Calculated properties

Q: What does LAK give for Al1 In2 N3 (Imm2) (-3.6% uniaxial deformation along [001])?
A: The theoretical direct band gap is 1.372 eV.

Task: estimate the DFT-r2SCAN result for Ag3 Bi2 Sb1 Se6 (P3̄m1) (shear strain of +3.6% between the [11̄00] and [0001] directions).
Answer: nearest-neighbor distance averaged over all atoms 2.818 Å, minimum first-shell distance around Sb 2.892 Å and d_max from Sb to its first coordination shell 2.912 Å